First-principles data

SiGe3 (Cm)
functional: MACE-MPA-0 (machine-learned potential)
formation enthalpy: 0.08 eV/atom

sulvanite-type TaCu3S4, Co at the Cu position, substitution level 1/12
functional: PET-OMat-S (machine-learned potential)
substitution energy: 0.53 eV

Zn5MgO6 (#156), neutral Li interstitial, 36-site supercell, all Δμ = 0 relative to the elemental phases
functional: MACE-MPA-0 (machine-learned potential)
energy of formation: -0.11 eV

ordered Mg0.6Zn0.4O (#12), (100) face, 17.5 Å thick
functional: DFT-PBE
theoretical electronic band gap: 0.00 eV

SnCs4S4 (#215), N at the S position, substitution level 1/16
functional: DFT-PBE
substitution energy: 4.12 eV

RhFe, (110)-oriented film, thickness ~10 Å, Mn replacing the outermost Fe atoms
functional: DFT-PBEsol
N(E) within ~0.2 eV of EF: 1.022 states/eV per atom
spin polarization around the Fermi energy: -23.44 %
largest local spin magnetic moment μ_spin: 3.733 Bohr magnetons

GaAlZnSe4 (#82)
functional: DFT-r2SCAN
a-axis lattice constant: 5.568 Å
cell parameter along the c axis: 10.94 Å

Co3Nb (#194), W at the Nb position, substitution level 1/6
functional: SevenNet-l3i5 (machine-learned potential)
substitution energy: 0.15 eV